Computed values

Crystal & Symmetry & Method & Remark & Bulk-to-shear modulus ratio & Compressional wave velocity [km/s] & v$_{t}$ [km/s] & Debye-averaged speed of sound [km/s] & Debye temperature [K] & Minimum lattice contribution to the thermal conductivity [W/m·K] \\
\hline
Ba$_{2}$CuPd$_{6}$Si & C2/m, No. 12 & r2SCAN & metallic, and in good metals electrons carry most of the heat & 2.90 & 3.88 & 1.88 & 2.12 & 229 & 0.56 \\
PdRh$_{2}$Sn$_{4}$ & R$\bar{3}$m, No. 166 & r2SCAN & metallic, and in good metals electrons carry most of the heat & 2.98 & 4.39 & 2.12 & 2.38 & 259 & 0.64 \\
LaPtSb & P63mc & r2SCAN+rVV10 & metallic, and in good metals electrons carry most of the heat & 2.62 & 3.82 & 1.92 & 2.15 & 219 & 0.50 \\
Nb2Co3Ir3 & Pm & r2SCAN & metallic, and in good metals electrons carry most of the heat & 1.94 & 5.41 & 2.99 & 3.34 & 415 & 1.1 \\
MgPd$_{4}$Sc$_{2}$Zn & R$\bar{3}$m, No. 166 & r2SCAN & metallic, and in good metals electrons carry most of the heat & 4.60 & 4.51 & 1.85 & 2.10 & 246 & 0.71 \\
BO$_{20}$P$_{5}$Sr$_{6}$ & I$\bar{4}$c2, No. 120 & r2SCAN & - & 2.06 & 5.76 & 3.13 & 3.49 & 429 & 1.1 \\
Ti6CO2N3 & C2/m & r2SCAN & metallic, and in good metals electrons carry most of the heat & 1.62 & 9.44 & 5.50 & 6.10 & 851 & 2.5 \\
In$_{5}$Se & P4/mmm, No. 123 & r2SCAN & metallic, and in good metals electrons carry most of the heat & 3.36 & 2.61 & 1.20 & 1.36 & 136 & 0.32 \\
CaH4P2O8 & P-1 & r2SCAN & - & 1.57 & 4.42 & 2.59 & 2.88 & 387 & 1.1 \\
CoMg$_{14}$Zn & Amm2, No. 38 & r2SCAN & metallic, and in good metals electrons carry most of the heat & 1.71 & 5.72 & 3.27 & 3.64 & 393 & 0.90 \\
C$_{14}$H$_{14}$MnN$_{10}$ & P2$_{1}$/c, No. 14 & r2SCAN+rVV10 & - & 2.69 & 4.25 & 2.12 & 2.38 & 328 & 1.0 \\
C13H16N4O3 & P-1 & r2SCAN+rVV10 & - & 2.57 & 4.12 & 2.08 & 2.34 & 336 & 1.1 \\
BaF$_{5}$IPb$_{2}$ & P4/nmm, No. 129 & r2SCAN & - & 2.42 & 2.95 & 1.52 & 1.70 & 186 & 0.45 \\
CoGeMnNi & F$\bar{4}$3m, No. 216 & r2SCAN & metallic, and in good metals electrons carry most of the heat & 2.09 & 5.85 & 3.16 & 3.53 & 458 & 1.3 \\
AlCa$_{3}$GaGe$_{2}$ & Imm2, No. 44 & r2SCAN & metallic, and in good metals electrons carry most of the heat & 1.33 & 5.43 & 3.32 & 3.67 & 377 & 0.80 \\
O$_{32}$VZr$_{15}$ & P1, No. 1 & r2SCAN+U & - & 2.33 & 7.48 & 3.91 & 4.37 & 573 & 1.6 \\
Ag$_{5}$MgO$_{6}$Sb & P$\bar{3}$1c, No. 163 & r2SCAN & - & 3.65 & 4.79 & 2.15 & 2.42 & 304 & 0.90 \\
AuS$_{6}$Y$_{3}$ & P$\bar{1}$, No. 2 & r2SCAN & - & 2.55 & 4.83 & 2.45 & 2.74 & 287 & 0.67 \\
BFeO$_{4}$Zn & Pmc2$_{1}$, No. 26 & r2SCAN+U & - & 2.51 & 7.39 & 3.77 & 4.22 & 589 & 1.8 \\
Sr2Ca4Bi3F2 & I4/mmm & r2SCAN+rVV10 & metallic, and in good metals electrons carry most of the heat & 1.64 & 3.75 & 2.17 & 2.41 & 237 & 0.49 \\
LaCoIn2Bi & P4/mmm & r2SCAN+rVV10 & metallic, and in good metals electrons carry most of the heat & 2.68 & 3.53 & 1.76 & 1.98 & 201 & 0.46 \\
Ir₃DyB₂ & #191 & r2SCAN & metallic, and in good metals electrons carry most of the heat & 1.97 & 5.32 & 2.93 & 3.26 & 410 & 1.1 \\
Y$_{5}$Zn$_{4}$Zr & P4/mmm, No. 123 & r2SCAN & metallic, and in good metals electrons carry most of the heat & 1.88 & 4.36 & 2.43 & 2.71 & 281 & 0.62 \\
Nb6WMo5 & Immm & r2SCAN & metallic, and in good metals electrons carry most of the heat & 2.95 & 5.74 & 2.77 & 3.11 & 363 & 0.96 \\